Calculations on the reaction N-H* + MoF6 → N-MoF5* + HF on amorphous Si3N4 with 4.3 F and 4.3 NH per nm² (1.16 nm² cell) with r²SCAN+rVV10 (remark: one patch of a glass that a learned potential made; the slab has a lower form) yield a net Bader charge of the reacting H atom at the TS of 0.63 e, a net Bader charge of the reacting Mo atom at the TS of 3.09 e and a net Bader charge of the reacting F atom at the TS of -0.69 e.
With r²SCAN+rVV10, we obtain for the reaction O-H* + Si(OH)(OtBu)3 → O-Si(OH)(OtBu)2* + tBuOH (Si(OH)(OtBu)3 = tris(tert-butoxy)(hydroxy)silane) on a-SiO2 with a surface OH coverage of 4.1 per nm² (surface cell area 1.45 nm²) (remark: one patch of a glass that a learned potential made; the slab has a lower form) a net Bader charge of the reacting H atom at the TS of 0.65 e and a net Bader charge of the reacting Si atom at the TS of 3.32 e.
With r²SCAN+rVV10, we obtain for the reaction [C6H5N]H* + SiH3(NiPr2) → [C6H5N]SiH3* + HNiPr2 (SiH3(NiPr2) = (diisopropylamino)silane) at a full inhibitor layer of aniline (bound by aniline → C6H6N* + ½ H2; 2.6 per nm²) on bare Mo(110) (1.54 nm² cell) (remark: an unconfirmed saddle) a net Bader charge of the reacting H atom at the TS of 0.43 e and a net Bader charge of the reacting Si atom at the TS of 2.79 e.
With r²SCAN+rVV10, we obtain for the reaction O-H* + HfCl4 → O-HfCl3* + HCl on amorphous WO3 with an OH density of 4.1 nm⁻², as a model of native W oxide (surface cell area 1.46 nm²) (remark: one patch of a glass that a learned potential made) a net Bader charge of the reacting H atom at the TS of 0.46 e, a net Bader charge of the reacting Hf atom at the TS of 2.54 e and a net Bader charge of the reacting Cl atom at the TS of -0.48 e.
With r²SCAN+rVV10, we obtain for the reaction [C6H5N]H* + HfCp(NMe2)3 → [C6H5N]Hf(C5H5)(NMe2)2* + HNMe2 (HfCp(NMe2)3 = (cyclopentadienyl)tris(dimethylamido)hafnium) at a full inhibitor layer of aniline (bound by aniline → C6H6N* + ½ H2; 1.9 per nm²) on clean (0001) facet of Ru (surface cell area 1.57 nm²) a net Bader charge of the reacting H atom at the TS of 0.46 e and a net Bader charge of the reacting Hf atom at the TS of 2.38 e.
With r²SCAN+rVV10, we obtain for the reaction N-H* + Hf(NMe2)4 → N-Hf(NMe2)3* + HNMe2 (first ligand exchange) on GaN(10-10) passivated with NH2 on Ga and H on N, one on each top-layer atom (0.99 nm² supercell) a net Bader charge of the reacting H atom at the saddle point of 0.46 e and a net Bader charge of the reacting Hf atom at the saddle point of 2.52 e.
Calculations on the reaction O-H* + Si(nPr)(OMe)3 → O-Si(nPr)(OMe)2* + MeOH (Si(nPr)(OMe)3 = trimethoxy(propyl)silane) on TiN(111) + 1 ML O (next-layer N sites) + 1/3 ML H (on O) (surface cell area 0.93 nm²) with r²SCAN+rVV10 yield a net Bader charge of the reacting H atom at the TS of 0.66 e and a net Bader charge of the reacting Si atom at the TS of 3.22 e.
With r²SCAN+rVV10, we obtain for the reaction O-H* + Hf(NMe2)4 → O-Hf(NMe2)3* + HNMe2 (Hf(NMe2)4 = tetrakis(dimethylamido)hafnium) at a full inhibitor layer of acetylacetone (enol) (bound by Hacac + OH* → C5H7O2* + H2O; 2.0 per nm²) on a-TiO2 with a surface OH coverage of 4.1 per nm² (surface cell area 1.46 nm²) (remark: one patch of a glass that a learned potential made) a net Bader charge of the reacting H atom at the TS of 0.57 e, a net Bader charge of the reacting Hf atom at the TS of 2.55 e and a net Bader charge of the reacting N atom at the TS of -1.23 e.